formula	space group	case	theory	remark	result
monoclinic Ge2Si2C	Cm	neutral germanium vacancy (next to 1 C), 50 atoms per supercell	r2SCAN	-	density of states within about 0.4 eV of the Fermi energy 0.144 states/eV per atom
monoclinic ordered Mg0.5Zn0.5Ga2Se3Te	C2	-	vdW-DF-cx	doubtful: it includes the strain energy of another functional's geometry	formation energy from the elements -0.57 eV/atom
tetragonal Ta4IrCo	P4/mcc	(101) surface plane, t_film = 3.9 Å	PET-OMat-S (machine-learned potential)	-	E_surf 2.56 J m⁻²
YBiO3	C2/c	Zn substituting for Bi, 1 in 8	PET-OMat-S (machine-learned potential)	-	substitution energy E_sub 0.88 eV